{"formula": "Ag5F7", "sg": "P-1", "xc": "r2SCAN shifted to the HSE06 gap", "direct absorption onset at α = 10 μm⁻¹ [eV]": 0.82, "theoretical maximum power conversion efficiency of a 0.5 μm thick solar cell from direct absorption [%]": 25.1}
{"formula": "NaAgCu2F8", "sg": "I-4", "xc": "r2SCAN shifted to the HSE06 gap", "direct absorption onset at α = 10 μm⁻¹ [eV]": 1.16, "optical absorption coefficient for vertical transitions at a wavelength of 589 nm [per μm]": 24, "theoretical maximum power conversion efficiency of a 0.5 μm thick solar cell from direct absorption [%]": 33.5}
{"formula": "Rb4CdU3O12", "sg": "Im-3m", "xc": "r2SCAN shifted to the HSE06 gap + spin-orbit coupling", "direct absorption onset at α = 10 μm⁻¹ [eV]": 4.26, "optical absorption coefficient for vertical transitions at a wavelength of 589 nm [per μm]": 0.00, "theoretical maximum power conversion efficiency of a 0.5 μm thick solar cell from direct absorption [%]": 0.9}
{"formula": "Na6MnBr6Cl2", "sg": "Fm-3m", "xc": "r2SCAN+U+rVV10 shifted to the HSE06 gap", "direct absorption onset at α = 10 μm⁻¹ [eV]": 5.89, "optical absorption coefficient for vertical transitions at a wavelength of 589 nm [per μm]": 0.00, "theoretical maximum power conversion efficiency of a 0.5 μm thick solar cell from direct absorption [%]": 0.0}
{"formula": "GaTaBr6", "sg": "C2/m", "xc": "r2SCAN+rVV10 shifted to the HSE06 gap", "direct absorption onset at α = 10 μm⁻¹ [eV]": 1.35, "theoretical maximum power conversion efficiency of a 0.5 μm thick solar cell from direct absorption [%]": 30.7}
{"formula": "MnHfF6", "sg": "Fm-3m", "xc": "r2SCAN+U shifted to the HSE06 gap", "direct absorption onset at α = 10 μm⁻¹ [eV]": 7.73, "optical absorption coefficient for vertical transitions at a wavelength of 589 nm [per μm]": 0.00, "theoretical maximum power conversion efficiency of a 0.5 μm thick solar cell from direct absorption [%]": 0.0}
{"formula": "NaPb2IO6", "sg": "Fm-3m", "xc": "r2SCAN shifted to the HSE06 gap", "direct absorption onset at α = 10 μm⁻¹ [eV]": 5.00, "optical absorption coefficient for vertical transitions at a wavelength of 589 nm [per μm]": 0.00, "theoretical maximum power conversion efficiency of a 0.5 μm thick solar cell from direct absorption [%]": 0.0}
{"formula": "cubic spinel cadmium dichromium tetraoxide", "xc": "r2SCAN+U shifted to the HSE06 gap", "direct absorption onset at α = 10 μm⁻¹ [eV]": 4.39, "optical absorption coefficient for vertical transitions at a wavelength of 589 nm [per μm]": 0.00, "theoretical maximum power conversion efficiency of a 0.5 μm thick solar cell from direct absorption [%]": 0.0}
{"formula": "silicon dioxide", "sg": "Pm-3m", "xc": "r2SCAN shifted to the HSE06 gap", "direct absorption onset at α = 10 μm⁻¹ [eV]": 9.47, "optical absorption coefficient for vertical transitions at a wavelength of 589 nm [per μm]": 0.00, "theoretical maximum power conversion efficiency of a 0.5 μm thick solar cell from direct absorption [%]": 0.0}
{"formula": "Rb2CeUO6", "sg": "Fm-3m", "xc": "r2SCAN shifted to the HSE06 gap", "direct absorption onset at α = 10 μm⁻¹ [eV]": 4.05, "optical absorption coefficient for vertical transitions at a wavelength of 589 nm [per μm]": 0.00, "theoretical maximum power conversion efficiency of a 0.5 μm thick solar cell from direct absorption [%]": 0.2}
{"formula": "KTl2GaF6", "sg": "Fm-3m", "xc": "r2SCAN shifted to the HSE06 gap", "direct absorption onset at α = 10 μm⁻¹ [eV]": 6.04, "optical absorption coefficient for vertical transitions at a wavelength of 589 nm [per μm]": 0.00, "theoretical maximum power conversion efficiency of a 0.5 μm thick solar cell from direct absorption [%]": 0.0}
{"formula": "BaTaF7", "sg": "Pa-3", "xc": "r2SCAN shifted to the HSE06 gap", "direct absorption onset at α = 10 μm⁻¹ [eV]": 8.18, "optical absorption coefficient for vertical transitions at a wavelength of 589 nm [per μm]": 0.00, "theoretical maximum power conversion efficiency of a 0.5 μm thick solar cell from direct absorption [%]": 0.0}
{"formula": "YCrF6", "sg": "Fm-3m", "xc": "r2SCAN+U shifted to the HSE06 gap", "direct absorption onset at α = 10 μm⁻¹ [eV]": 6.98, "optical absorption coefficient for vertical transitions at a wavelength of 589 nm [per μm]": 0.00, "theoretical maximum power conversion efficiency of a 0.5 μm thick solar cell from direct absorption [%]": 0.0}
{"formula": "Rb2RhS2", "sg": "Immm", "xc": "r2SCAN+rVV10 shifted to the HSE06 gap", "direct absorption onset at α = 10 μm⁻¹ [eV]": 1.51, "theoretical maximum power conversion efficiency of a 0.5 μm thick solar cell from direct absorption [%]": 31.3}
{"formula": "Sr2IO5", "sg": "C2", "xc": "r2SCAN shifted to the HSE06 gap", "direct absorption onset at α = 10 μm⁻¹ [eV]": 1.94, "theoretical maximum power conversion efficiency of a 0.5 μm thick solar cell from direct absorption [%]": 6.5}
{"formula": "Tl3InO3", "sg": "P21/m", "xc": "r2SCAN+rVV10 shifted to the HSE06 gap", "direct absorption onset at α = 10 μm⁻¹ [eV]": 2.38, "optical absorption coefficient for vertical transitions at a wavelength of 589 nm [per μm]": 1.6}